Computed values

[PBEsol] MgAg4 intermetallic in I4/m, compare: elements: PBEsol band gap = 0.00 eV